{"formula": "Fe₃PbSi₂", "sg": "P6/mmm", "xc": "r2SCAN with spin-orbit coupling in second variation", "orbital moment of the most magnetic atom in r2SCAN [μB]": 0.074}